Compound; Case; Theory; Remark; Result
monoclinic ZrO2(010) slab contacted on both sides by TiN(001), with a surplus of 5.5 O atoms nm⁻²; "added B atom (bonded to 2 O at 1.35 Å and 1 N at 1.44 Å; 1.2 Å outside the electrode's outer plane) at interstitial B (1.2 Å outside the electrode's outer plane) in a stack"; PBEsol ΔSCF on r²SCAN geometries; "atoms' shifts narrowly missed their lab check; one small model of the interface; includes a wider rearrangement of the stack; the oxide's binding energies are probably too high"; B 1s core-electron binding energy (CEBE) from the Fermi level, with one-line calibration to experiment 191.54 eV
bare Ru(0001); B atom (bonded to 3 C, and to 3 Ru of the surface) of intact adsorbed BMe3, coverage 0.99 per nm²; r²SCAN ΔSCF on r²SCAN+rVV10 geometries; its lab check passed, but had no case like this; B 1s BE (vs. E_F, one-point calibration to experiment) 188.68 eV
pristine TiN (100) facet; "B atom (in BH2; bonded to 2 H, and to N and Ti of the surface) of the adsorbed product of the step BH3 → BH2* + H*, surface coverage 0.86 nm⁻²"; r²SCAN ΔSCF on r²SCAN+rVV10 geometries; "its lab check passed, but had no case like this; the product may have lower forms"; B 1s BE (vs. E_F, one-point calibration to experiment) 188.90 eV